Computed values

## 4H-silicon carbide (No. 186), Mg–Si complex (Mg_Si–Si_C), on the hexagonal site of Si and the quasi-cubic site of C, magnetic moment 1 μB at charge +1 and 0 μB at charge 0, metastable configuration at charge 0
r2SCAN + one-dimensional multiphonon theory with HSE06 coupling results
remark: it has rearranged away from the named sites; one charge is never the lowest (negative U); other routes probably dominate; such values missed their lab check badly, and real capture can be far faster
electron-capture cross section of the +1 charge state at room temperature, direct multiphonon process: 2.8e-22 cm²

## HZO (No. 7), N in an interstitial position, net magnetization 0 μB (q = +3), 1 μB (q = +2), metastable geometry for q = +3
HISS + one-dimensional multiphonon theory with HSE06 coupling results
remark: the host also self-traps holes; such values missed their lab check badly, and real capture can be far faster
direct non-radiative multiphonon capture cross-section for holes at room temperature, defect initially in charge state +2: 2.4e-18 cm²

## α-quartz silica (No. 154), Al–vacancy complex (Al_Si–V_O), total magnetic moment 1 μB for q = 0 and 0 μB for q = -1
HISS + one-dimensional multiphonon theory with HSE06 coupling results
remark: one charge is never the lowest (negative U); from an extrapolated curve; other routes probably dominate; depends on where the coupling is taken; such values missed their lab check badly, and real capture can be far faster
direct non-radiative multiphonon capture cross-section for holes at room temperature, defect initially in charge state -1: 4.5e-21 cm²

## IGZO (No. 10), F–W complex (F_O–W_In), cation-ordered cell, In site with 6 O neighbours (mean In–O 2.19 Å), O site with 1 Ga + 3 In neighbours (mean 2.15 Å), total moment 1 μB at q = +3 and 2 μB at q = +2
HISS + one-dimensional multiphonon theory with HSE06 coupling results
remark: the pair isn't bound at some charges; other routes probably dominate; such values missed their lab check badly, and real capture can be far faster
electron-capture cross section of the +3 charge state at room temperature, direct multiphonon process: 1.4e-15 cm²

## zinc selenide, Ge on the Zn site, total magnetic moment 0 μB for q = +2 and 1 μB for q = +1
DD-r2SCAN + one-dimensional multiphonon theory with HSE06 coupling results
remark: other routes probably dominate; depends on where the coupling is taken; such values missed their lab check badly, and real capture can be far faster
direct non-radiative multiphonon capture cross-section for holes at room temperature, defect initially in charge state +1: 4.9e-23 cm²

## diamond cubic Si (Fd-3m), Sb on Si's site next to Zn on Si's site, net spin 1 μB at charge 0 and 0 μB at charge -1
HSE06 + one-dimensional multiphonon theory results
remark: the carrier changes its orbital on the way; from an extrapolated curve; other routes probably dominate; such values missed their lab check badly, and real capture can be far faster
electron-capture cross section of the 0 charge state at room temperature, direct multiphonon process: 1e-23 cm²
electron-capture cross section of the 0 charge state at 450 K, direct multiphonon process: 7.2e-22 cm²
nonradiative electron capture coefficient at room temperature, direct multiphonon emission, for a center initially in charge state 0: 2.1e-16 cm³/s
E_σ for electron capture near 300 K, initial charge state q = 0: 0.28 eV

## hafnium silicate (No. 141), Si antisite on the Hf site, total magnetic moment 1 μB for q = -1 and 0 μB for q = -2
DD-r2SCAN + one-dimensional multiphonon theory with HSE06 coupling results
remark: the repulsion is overstated; such values missed their lab check badly, and real capture can be far faster
electron-capture cross section of the -1 charge state at room temperature, direct multiphonon process: 3.1e-20 cm²

## aluminum nitride, Ca–H complex (Ca_Al–H_i), total magnetic moment 1 μB for q = -1 and 0 μB for q = -2
HSE06 + one-dimensional multiphonon theory results
remark: one charge is never the lowest (negative U); the pair isn't bound at some charges; from an extrapolated curve; other routes probably dominate; depends on where the coupling is taken; such values missed their lab check badly, and real capture can be far faster
direct non-radiative multiphonon capture cross-section for holes at room temperature, defect initially in charge state -2: 2.4e-20 cm²
direct non-radiative multiphonon capture cross-section for holes at 150 K, defect initially in charge state -2: 2.6e-20 cm²
direct non-radiative multiphonon capture cross-section for holes at 450 K, defect initially in charge state -2: 4.7e-20 cm²
hole trapping coefficient at room temperature via direct multiphonon emission, trap charge state -2 prior to capture: 2.2e-13 cm³/s
E_a(σ_p) near 300 K, q = -2 before capture: 0.02 eV

## hexagonal lanthanum oxide (No. 164), C on the La site, total magnetic moment 1 μB for q = +2 and 0 μB for q = +1
HISS + one-dimensional multiphonon theory with HSE06 coupling results
remark: the same atoms are lower as another defect; the host also self-traps holes; such values missed their lab check badly, and real capture can be far faster
direct non-radiative multiphonon capture cross-section for holes at room temperature, defect initially in charge state +1: 1.6e-16 cm²

## tetragonal germanium dioxide, Fe on the Ge site, net magnetization 2 μB (q = 0), 3 μB (q = -1), metastable geometry for q = -1
HSE06 + one-dimensional multiphonon theory results
remark: a lower electronic state was found; depends on where the coupling is taken; such values missed their lab check badly, and real capture can be far faster
electron-capture cross section of the 0 charge state at room temperature, direct multiphonon process: 1.8e-19 cm²
electron-capture cross section of the 0 charge state at 150 K, direct multiphonon process: 1.9e-19 cm²
electron-capture cross section of the 0 charge state at 450 K, direct multiphonon process: 2.2e-19 cm²
nonradiative electron capture coefficient at room temperature, direct multiphonon emission, for a center initially in charge state 0: 4e-12 cm³/s
E_σ for electron capture near 300 K, initial charge state q = 0: 0.01 eV

## ZrSiO4 (I41/amd), vacancy of Zr, net spin 0 μB at charge 0 and 1 μB at charge -1, in a metastable form at charge -1
HISS + one-dimensional multiphonon theory with HSE06 coupling results
remark: a lower electronic state was found; one charge is never the lowest (negative U); the carrier changes its orbital on the way; one vibration describes it poorly; near or past the s-wave limit, so it only shows fast capture; such values missed their lab check badly, and real capture can be far faster
direct non-radiative multiphonon capture cross-section for holes at room temperature, defect initially in charge state -1: 3.3e-13 cm²

## gallium phosphide, Ti on the Ga site, total magnetic moment 1 μB for q = 0 and 2 μB for q = -1
r2SCAN + one-dimensional multiphonon theory with HSE06 coupling results
remark: other routes probably dominate; such values missed their lab check badly, and real capture can be far faster
electron-capture cross section of the 0 charge state at room temperature, direct multiphonon process: 7.7e-22 cm²

## baddeleyite (zirconia), Zr self-interstitial, total magnetic moment 0 μB for q = +2 and 1 μB for q = +1
DD-r2SCAN + one-dimensional multiphonon theory with HSE06 coupling results
remark: a lower electronic state was found; such values missed their lab check badly, and real capture can be far faster
electron-capture cross section of the +2 charge state at room temperature, direct multiphonon process: 2.9e-15 cm²

## cubic diamond (carbon), B-vacancy complex (B_C–V_C), total magnetic moment 0 μB for q = +1 and 1 μB for q = 0
HISS + one-dimensional multiphonon theory with HSE06 coupling results
remark: other routes probably dominate; such values missed their lab check badly, and real capture can be far faster
direct non-radiative multiphonon capture cross-section for holes at room temperature, defect initially in charge state 0: 3.4e-19 cm²

## gallium arsenide, Se–vacancy complex (Se_As–V_As), total magnetic moment 0 μB for q = 0 and 1 μB for q = -1
HSE06 + one-dimensional multiphonon theory results
remark: one charge is never the lowest (negative U); the same atoms are lower as another defect; it has rearranged away from the named sites; one vibration describes it poorly; depends on where the coupling is taken; such values missed their lab check badly, and real capture can be far faster
electron-capture cross section of the 0 charge state at room temperature, direct multiphonon process: 1.9e-21 cm²
electron-capture cross section of the 0 charge state at 150 K, direct multiphonon process: 2.8e-23 cm²
electron-capture cross section of the 0 charge state at 450 K, direct multiphonon process: 6.6e-21 cm²
nonradiative electron capture coefficient at room temperature, direct multiphonon emission, for a center initially in charge state 0: 9.1e-14 cm³/s
E_σ for electron capture near 300 K, initial charge state q = 0: 0.10 eV

## wurtzite beryllium oxide, B on the Be site, total magnetic moment 1 μB for q = 0 and 0 μB for q = -1
HISS + one-dimensional multiphonon theory with HSE06 coupling results
remark: one charge is never the lowest (negative U); such values missed their lab check badly, and real capture can be far faster
electron-capture cross section of the 0 charge state at room temperature, direct multiphonon process: 3.5e-15 cm²

## alpha-Al2O3 (R-3c), As on Al's site, net spin 1 μB at charge -3 and 0 μB at charge -4, in a metastable form at charge -3
r2SCAN + one-dimensional multiphonon theory with HSE06 coupling results
remark: one charge is never the lowest (negative U); an unsure charge correction; the carrier changes its orbital on the way; other routes probably dominate; the repulsion is overstated; such values missed their lab check badly, and real capture can be far faster
electron-capture cross section of the -3 charge state at room temperature, direct multiphonon process: 7.4e-24 cm²

## antiferrodistortive strontium titanate, Tc on the Ti site, total magnetic moment 0 μB for q = +3 and 1 μB for q = +2
HSE06 + one-dimensional multiphonon theory results
remark: the carrier changes its orbital on the way; depends on the cell's size; may include a distortion of the host itself; other routes probably dominate; such values missed their lab check badly, and real capture can be far faster
direct non-radiative multiphonon capture cross-section for holes at room temperature, defect initially in charge state +2: 2e-17 cm²
direct non-radiative multiphonon capture cross-section for holes at 150 K, defect initially in charge state +2: 2.1e-17 cm²
direct non-radiative multiphonon capture cross-section for holes at 450 K, defect initially in charge state +2: 1.9e-17 cm²
hole trapping coefficient at room temperature via direct multiphonon emission, trap charge state +2 prior to capture: 1.3e-10 cm³/s
E_a(σ_p) near 300 K, q = +2 before capture: 0.00 eV

## cubic scandium oxide, Mg on the Sc site, Sc site with O coordination number 6 and average bond distance 2.12 Å, supercell moment 1 μB for charge 0, 0 μB for charge -1, metastable atomic arrangement for charge -1
r2SCAN + one-dimensional multiphonon theory with HSE06 coupling results
remark: the same atoms are lower as another defect; from an extrapolated curve; near or past the s-wave limit, so it only shows fast capture; such values missed their lab check badly, and real capture can be far faster
direct non-radiative multiphonon capture cross-section for holes at room temperature, defect initially in charge state -1: 5e-15 cm²

## monoclinic hafnium oxide, Al–vacancy complex (Al_Hf–V_O), oxygen site having 4 hafnium neighbours, mean distance 2.20 Å, excess of spin-up over spin-down worth 0 μB at charge -1 and 1 μB at charge -2
HISS + one-dimensional multiphonon theory with HSE06 coupling results
remark: the pair isn't bound at some charges; such values missed their lab check badly, and real capture can be far faster
electron-capture cross section of the -1 charge state at room temperature, direct multiphonon process: 1.7e-18 cm²

## rhombohedral lanthanum aluminate (No. 167), Co on the Al site, net magnetization 2 μB (q = 0), 3 μB (q = -1), metastable geometry for q = 0
HSE06 + one-dimensional multiphonon theory results
remark: a lower electronic state was found; other routes probably dominate; such values missed their lab check badly, and real capture can be far faster
direct non-radiative multiphonon capture cross-section for holes at room temperature, defect initially in charge state -1: 1.1e-16 cm²
direct non-radiative multiphonon capture cross-section for holes at 150 K, defect initially in charge state -1: 1.2e-16 cm²
direct non-radiative multiphonon capture cross-section for holes at 450 K, defect initially in charge state -1: 1.5e-16 cm²
hole trapping coefficient at room temperature via direct multiphonon emission, trap charge state -1 prior to capture: 7.9e-10 cm³/s
E_a(σ_p) near 300 K, q = -1 before capture: 0.01 eV

## magnesium oxide, Mg vacancy, total magnetic moment 3 μB for q = +1 and 2 μB for q = 0
HSE06 + one-dimensional multiphonon theory results
remark: the carrier changes its orbital on the way; from an extrapolated curve; such values missed their lab check badly, and real capture can be far faster
direct non-radiative multiphonon capture cross-section for holes at room temperature, defect initially in charge state 0: 1.7e-16 cm²
direct non-radiative multiphonon capture cross-section for holes at 150 K, defect initially in charge state 0: 1.8e-16 cm²
direct non-radiative multiphonon capture cross-section for holes at 450 K, defect initially in charge state 0: 2.1e-16 cm²
hole trapping coefficient at room temperature via direct multiphonon emission, trap charge state 0 prior to capture: 1.3e-09 cm³/s
E_a(σ_p) near 300 K, q = 0 before capture: 0.01 eV

## monoclinic gallium oxide, Ta on the Ga site, gallium site having 6 oxygen neighbours, mean distance 2.00 Å, excess of spin-up over spin-down worth 0 μB at charge +2 and 1 μB at charge +1
r2SCAN + one-dimensional multiphonon theory with HSE06 coupling results
remark: one charge would lose its carrier to a band; from an extrapolated curve; other routes probably dominate; such values missed their lab check badly, and real capture can be far faster
electron-capture cross section of the +2 charge state at room temperature, direct multiphonon process: 1.3e-16 cm²

## gallium nitride, Ta in an interstitial position, net magnetization 1 μB (q = +4), 0 μB (q = +3), metastable geometry for q = +3
HSE06 + one-dimensional multiphonon theory results
remark: the same atoms are lower as another defect; other routes probably dominate; such values missed their lab check badly, and real capture can be far faster
electron-capture cross section of the +4 charge state at room temperature, direct multiphonon process: 3.4e-18 cm²
electron-capture cross section of the +4 charge state at 150 K, direct multiphonon process: 2.5e-18 cm²
electron-capture cross section of the +4 charge state at 450 K, direct multiphonon process: 7e-18 cm²
nonradiative electron capture coefficient at room temperature, direct multiphonon emission, for a center initially in charge state +4: 8.9e-11 cm³/s
E_σ for electron capture near 300 K, initial charge state q = +4: 0.03 eV